Calculated properties

With PBE, we obtain for TiSiO4 (#82) (+1% biaxial strain in the (110) plane) (remark: doubtful: differences from other cells or methods may come from unequal k-meshes, smearings or other settings) a CBM effective mass of 4.12 m_0.